Calculated properties

## tetragonal LaNiGe (P4/nmm), (100) surface plane, 8.4 Å thin film
PBEsol results
specific surface energy: 1.14 J m⁻²

## tetragonal MnAu$_2$Al (P4/mmm), Re$_\text{Mn}$ defect, sublattice concentration 1/8
r2SCAN results
remark: not the ground state; doubtful
substitutional energy: 2.49 eV

## orthorhombic ZrNbSb (Pnma)
HSE06 results
calculated bandgap: 0.00 eV

## orthorhombic Sr$_3$CaPd$_4$P$_4$ (Pmm2)
HISS results
remark: doubtful: the cell and its end members may not have kept one structure
mixing enthalpy with respect to Pmc21 CaPdP and Pmc21 SrPdP: 19.7 meV/atom

## MnNi$_2$, (001)-oriented slab, approximately 11 Å thick, {100} in cubic notation
BEEF-vdW results
work function φ: 4.78 eV

## tetragonal IrPt$_8$ (I4/mmm), (001) surface plane, 5.8 Å thin film
optPBE-vdW results
work function φ: 5.86 eV

## monoclinic MgZn$_2$S$_2$Se (Cm), neutral Vac$_\text{Mg}$ defect, 36-atom cell, μ$_i$ = μ$_i$(pure element)
PBEsol results
E$_{form}$: 5.27 eV

## tetragonal Pd$_5$CuIn$_4$ (P4/mmm), (110) surface plane, 9.1 Å thin film
HSE06 results
remark: doubtful: it includes the strain energy of another functional's geometry
specific surface energy: 0.95 J m⁻²

## tetragonal Nb$_3$Cu$_2$ (I4/mmm), Hf$_\text{Nb}$ defect (next to 2 Cu and 12 Nb), sublattice concentration 1/15
PBEsol results
substitutional energy: 0.45 eV

## orthorhombic ordered Hg$_{0.5}$Zn$_{0.5}$Te (Pna2$_1$), (100) surface plane, 7.7 Å thin film
PBEsol results
ionization potential (IP): 5.08 eV

## rhombohedral Ti$_2$Ni$_3$Cu$_3$ (R32), (10$\bar{1}$0) surface plane, 7.8 Å thin film
EAM (force field) results
specific surface energy: 1.53 J m⁻²

## Fe8Al (I4/mmm), neutral H interstitial, 27-atom cell
HSE06 results
electronic DOS in a window of about ±0.4 eV centered on the Fermi energy: 0.347 states/eV per atom
spin polarization near the Fermi level: -45.42 %
net μ$_{spin}$ per cell: 66.59 μ_B
largest on-site spin moment: 3.016 μ_B

## MgGa3 (Pm-3m), (111) surface, 7.2 Å film
BEEF-vdW results
work function φ: 4.12 eV

## orthorhombic AgNi$_2$GaF$_8$ (Cmmm), (010) surface plane, 10.1 Å thin film
r2SCAN results
magnetic moment: 0.33 μB per atom

## monoclinic TaSn$_2$PtSe$_8$ (Pm)
r²SCAN+D3(BJ) results
electronic DOS in a window of about ±0.4 eV centered on the Fermi energy: 0.216 states/eV per atom

## triclinic Si$_2$Sb$_2$Te$_3$S$_3$ (P1)
LDA results
remark: doubtful: it includes the strain energy of another functional's geometry
mixing enthalpy with respect to R$\bar{3}$ SiSbTe$_3$ and R$\bar{3}$ SiSbS$_3$: 16.77 meV/atom

## V5MnSi2 (P-4m2), neutral V-on-Mn antisite, 32-atom cell
LDA results
electronic DOS in a window of about ±0.4 eV centered on the Fermi energy: 1.024 states/eV per atom

## CaBi, (10-10) film, about 13 Å thick
rev-vdW-DF2 results
remark: doubtful
electronic DOS in a window of about ±0.2 eV centered on the Fermi energy: 0.305 states/eV per atom

## MgPt4Zn3 (I4/mmm)
r²SCAN+SOC results
electronic DOS in a window of about ±0.4 eV centered on the Fermi energy: 0.221 states/eV per atom

## In3GaSe3S, neutral Se vacancy (site 3 of 3) in a sheet, 32-atom cell
r2SCAN results
remark: doubtful
conduction band minimum below the vacuum level: 4.36 eV

## CsRbAg2ZrTe4 (P2), neutral Ag-on-Zr antisite, 36-atom cell
r²SCAN+rVV10 results
remark: doubtful: the moment doesn't fit the electron count, so bands are partly filled on this k-mesh
net μ$_{spin}$ per cell: 2.75 μ_B
largest on-site spin moment: 0.310 μ_B

## trigonal NiCu$_5$ (P$\bar{3}$m1), (11$\bar{2}$0) surface plane, 7.5 Å thin film
PBEsol results
electronic DOS in a window of about ±0.2 eV centered on the Fermi energy: 0.507 states/eV per atom
spin polarization near the Fermi level: -20.12 %
largest on-site spin moment: 0.433 μ_B

## tetragonal ordered Ba$_{0.5}$Ca$_{0.5}$ (P4/nmm), (100) surface plane, 11.7 Å thin film
r2SCAN results
electronic DOS in a window of about ±0.2 eV centered on the Fermi energy: 1.323 states/eV per atom

## MgScIrNi (F-43m), (110) surface, 6.6 Å film
r2SCAN results
average nearest-neighbor distance: 2.611 Å
slab thickness between the outermost nuclei: 4.700 Å
min. internuclear distance: 2.520 Å

## hexagonal Ti$_3$Ni$_3$Ge$_2$Si (P$\bar{6}$2m), (10$\bar{1}$0) surface plane, 5.3 Å thin film
HSE06 results
work function φ: 3.64 eV

## monoclinic ordered TiSi$_{0.5}$Ge$_{1.5}$ (Pm)
PET-OMat-S (machine-learned potential) results
Voigt–Reuss–Hill shear modulus: 63.50 GPa
Hill-averaged Young's modulus: 158.6 GPa
mixing enthalpy with respect to Cmcm TiSi$_2$ and Cmcm TiGe$_2$: 14.13 meV/atom
isotropic Poisson ratio (VRH): 0.248
longitudinal sound velocity v$_l$ (polycrystalline): 5.649 km s⁻¹
v$_t$ (polycrystal): 3.268 km s⁻¹

## Ru5CuAl6 (C2/m), Pb substituting for Al (next to 6 Al, 2 Cu and 6 Ru), 1 in 12
PBEsol results
substitutional energy: 2.94 eV

## LiPoO2Br (P21/m), (010) surface, 6.1 Å film
r²SCAN+rVV10 results
ionization potential (IP): 6.27 eV

## hexagonal Ta$_3$AlC$_2$ (P6$_3$/mmc), Ti$_\text{Ta}$ defect (3-fold site), sublattice concentration 1/24
HSE06 results
substitutional energy: -0.52 eV

## tetragonal MgNi$_2$Ga (P4/mmm), (110) surface plane, 8.3 Å thin film
PBEsol results
remark: doubtful
electronic DOS in a window of about ±0.2 eV centered on the Fermi energy: 0.487 states/eV per atom

## cubic Ba$_2$SrSeO$_6$ (Fm$\bar{3}$m), As$_\text{O}$ defect, sublattice concentration 1/24
PBEsol results
calculated largest eigenvalue gap in the neighborhood of the Fermi level: 1.316 eV
calculated HOMO-LUMO energy gap ΔE$_{HL}$: 0.000 eV

## rhombohedral Sb$_3$Te$_2$ (R$\bar{3}$m), neutral Vac$_\text{Te}$ defect, supercell size: 65 atoms
LDA results
electronic DOS in a window of about ±0.4 eV centered on the Fermi energy: 0.493 states/eV per atom